Calculations on Al1 Hg1 In1 Se4 (I4̄) with HSE yield a calculated bandgap of 1.84 eV.